Ti2VBi (space group P4/mmm) by WC => average DOS within approximately ±0.2 eV of the Fermi level 0.928 states/eV per atom, avg. Fermi velocity v_F 2.806 10⁵ m/s
ScHf3Ta2 (space group P-62m, No. 189) by rev-vdW-DF2 => average DOS within approximately ±0.2 eV of the Fermi level 1.218 states/eV per atom
Ru2InSn (space group P4/mmm, No. 123) by LDA => formation energy from the elements -0.05 eV atom⁻¹
Au2HgGeTe4 (space group I-42m, No. 121) by HSE03 => computed bandgap energy 0.00 eV
MnCuZn6 (space group P4/mmm, No. 123) by PBEsol (remark: doubtful: it relaxed to a cell whose proportions differ from the given one's by over 8%) => lowest ω_opt(Γ) (< 0 if imaginary) 114.1 cm⁻¹
TaTi4CN4 (space group P3m1) by HSE06 => magnetic moment per atom 0.19 Bohr magnetons per atom
ZrIrZnIn (space group F-43m, No. 216) by RPA@r2SCAN => formation energy from the elements -0.50 eV atom⁻¹
Pb2CdS2Se (space group I4/mmm) by PET-MAD-S 1.6 (machine-learned potential) => formation energy from the elements -0.68 eV atom⁻¹